DFT results

crystal & space group & case & method & remark & E$_{surf}$ [J/m2] & measured \\
\hline
ordered Sn$_{0.5}$Ge$_{0.5}$O$_{2}$ & Cmmm, #65 & (010) surface plane, film thickness 9.8 Å & PW91 & doubtful: it includes the strain energy of another functional's geometry & 1.10 & - \\
1H-CaAlSi & P-6m2 & (11-20) surface, 12.6 Å film & r2SCAN meta-GGA & doubtful: it includes the strain energy of another functional's geometry & 1.09 & - \\
VSnH & P-6m2, #187 & (11-20) surface plane, film thickness 6.5 Å & DFT (PBEsol) & - & 1.39 & - \\
quartz-type GeO$_{2}$ & - & (0001) surface plane, film thickness 5.8 Å & PBE+D3(BJ) & doubtful: it includes the strain energy of another functional's geometry & 1.68 & - \\
rocksalt PbSe & Fm-3m, #225 & (001) surface plane, film thickness 6.2 Å & DFT (PBE) & - & 0.12 & - \\
ilmenite CdSnO3 & R-3 & (11-20) surface, 11.0 Å film & PET-OMat-S+D3(BJ) (machine-learned potential) & - & 1.35 & - \\
Pt & Fm-3m & (110) surface, 5.6 Å film & DFT-LDA & doubtful: it includes the strain energy of another functional's geometry & 2.53 & Pt (Fm-3m): mean surface energy = 2.28 J/m² (solid at melting point) \\
PdAl$_{2}$ & Fm-3m, #225 & (111) surface plane, film thickness 10.3 Å & EAM (force field) & - & 0.91 & - \\
fluorite-type CoSi$_{2}$ & - & (111) surface plane, film thickness 18.6 Å & MACE-MPA-0 (machine-learned potential) & - & 1.51 & - \\
ScCu$_{3}$In$_{2}$O$_{6}$ & C2/m, #12 & (010) surface plane, film thickness 9.8 Å & DFT-LDA & doubtful: it includes the strain energy of another functional's geometry & 1.10 & - \\
HfTi2V2N5 & Immm & (001) surface, 15.0 Å film & PET-MAD-S 1.6 (machine-learned potential) & - & 3.01 & - \\
NbMo5 & Cmmm & (010) surface, 6.7 Å film & PET-OMAD-S (machine-learned potential) & - & 2.93 & - \\